First-principles data

formula, space group, system, method, γ_surf [J/m2]
(1 1 0)-oriented N1 Zr4 surface, Cmce, 11.1-Å-thick slab, PET-OMat-S (machine-learned potential), 1.92